Computed values

MgF2·5H2O in P-1; DD-r²SCANH; excess of the least direct gap over the band gap by DD-r2SCANH 0.07 eV
Lu2Th2O7 in Fd-3m; DD-r²SCANH with spin-orbit coupling; excess of the least direct gap over the band gap by DD-r2SCANH 0.00 eV
Ca<sub>2</sub>WPN<sub>5</sub> in Cc, no. 9; DD-r²SCANH with spin-orbit coupling; excess of the least direct gap over the band gap by DD-r2SCANH 0.17 eV
Ra2LuNbO6 in Fm-3m; DD-r²SCANH with spin-orbit coupling; excess of the least direct gap over the band gap by DD-r2SCANH 0.06 eV
SrPa<sub>2</sub>O<sub>6</sub> in Immm, no. 71; DD-r²SCANH with spin-orbit coupling; excess of the least direct gap over the band gap by DD-r2SCANH 0.06 eV
LuMgScSe4 in Imma; DD-r²SCANH with spin-orbit coupling; excess of the least direct gap over the band gap by DD-r2SCANH 0.00 eV
BeCN<sub>2</sub> in I-4m2, no. 119; DD-r²SCANH; excess of the least direct gap over the band gap by DD-r2SCANH 0.50 eV
CsH<sub>2</sub>PO<sub>4</sub> in Fdd2, no. 43; DD-r²SCANH with spin-orbit coupling; excess of the least direct gap over the band gap by DD-r2SCANH 0.00 eV
LiAsSe2 in Cc; DD-r²SCANH with spin-orbit coupling; excess of the least direct gap over the band gap by DD-r2SCANH 0.07 eV
RbInS2 in I4/mcm; DD-r²SCANH with spin-orbit coupling; excess of the least direct gap over the band gap by DD-r2SCANH 0.00 eV
BaCa(CO<sub>3</sub>)<sub>2</sub> in R-3c, no. 167; DD-r²SCANH with spin-orbit coupling; excess of the least direct gap over the band gap by DD-r2SCANH 0.00 eV
BeGeV<sub>2</sub>O<sub>8</sub> in P-4, no. 81; DD-r²SCANH with spin-orbit coupling; excess of the least direct gap over the band gap by DD-r2SCANH 0.00 eV
Lu<sub>10</sub>O<sub>11</sub>(SeO<sub>3</sub>)<sub>4</sub> in P1, no. 1; DD-r²SCANH with spin-orbit coupling; excess of the least direct gap over the band gap by DD-r2SCANH 0.01 eV
Sr3TeS2 in P-3m1; DD-r²SCANH with spin-orbit coupling; excess of the least direct gap over the band gap by DD-r2SCANH 0.93 eV
NaAuO<sub>2</sub> in C2/m, no. 12; DD-r²SCANH with spin-orbit coupling; excess of the least direct gap over the band gap by DD-r2SCANH 0.41 eV
ordered AlAs<sub>0.25</sub>P<sub>0.75</sub> in Pm, no. 6; DD-r²SCANH with spin-orbit coupling; excess of the least direct gap over the band gap by DD-r2SCANH 0.03 eV
RbBa<sub>2</sub>Nb<sub>3</sub>O<sub>10</sub> in P1, no. 1; DD-r²SCANH with spin-orbit coupling; excess of the least direct gap over the band gap by DD-r2SCANH 0.44 eV
RbScSiO<sub>4</sub> in P31c, no. 159; DD-r²SCANH with spin-orbit coupling; excess of the least direct gap over the band gap by DD-r2SCANH 0.00 eV
CuMoTe2Cl in P-3m1; DD-r²SCANH with spin-orbit coupling; excess of the least direct gap over the band gap by DD-r2SCANH 0.04 eV
CsLiCd3O4 in C2/m; DD-r²SCANH with spin-orbit coupling; excess of the least direct gap over the band gap by DD-r2SCANH 0.00 eV
SrSiO3 in Pm-3m; DD-r²SCANH with spin-orbit coupling; excess of the least direct gap over the band gap by DD-r2SCANH 0.65 eV
TlCu<sub>3</sub>S<sub>2</sub> in P6<sub>3</sub>/mmc, no. 194; DD-r²SCANH with spin-orbit coupling; excess of the least direct gap over the band gap by DD-r2SCANH 0.03 eV
Ca4OF6 in P63mc; DD-r²SCANH; excess of the least direct gap over the band gap by DD-r2SCANH 0.16 eV
Sc<sub>2</sub>CF<sub>2</sub> in R-3m, no. 166; DD-r²SCANH; excess of the least direct gap over the band gap by DD-r2SCANH 0.49 eV
LiBS<sub>2</sub>O<sub>8</sub> in P-4, no. 81; DD-r²SCANH; excess of the least direct gap over the band gap by DD-r2SCANH 0.09 eV
Cu3SbI6 in P31m; DD-r²SCANH with spin-orbit coupling; excess of the least direct gap over the band gap by DD-r2SCANH 0.03 eV
ZrS<sub>3</sub> in P2<sub>1</sub>/m, no. 11; DD-r²SCANH with spin-orbit coupling; excess of the least direct gap over the band gap by DD-r2SCANH 0.08 eV
CaSnO<sub>3</sub> in R-3, no. 148; DD-r²SCANH with spin-orbit coupling; excess of the least direct gap over the band gap by DD-r2SCANH 0.27 eV
K<sub>2</sub>Ta<sub>3</sub>Cl<sub>9</sub> in C2/m, no. 12; DD-r²SCANH with spin-orbit coupling; excess of the least direct gap over the band gap by DD-r2SCANH 0.05 eV
Pb2GaSbO6 in Fm-3m; DD-r²SCANH with spin-orbit coupling; excess of the least direct gap over the band gap by DD-r2SCANH 0.36 eV
Li<sub>2</sub>BaAs<sub>2</sub> in I4/mmm, no. 139; DD-r²SCANH with spin-orbit coupling; excess of the least direct gap over the band gap by DD-r2SCANH 0.32 eV
Pt<sub>2</sub>HfO<sub>6</sub> in P-31m, no. 162; DD-r²SCANH with spin-orbit coupling; excess of the least direct gap over the band gap by DD-r2SCANH 0.00 eV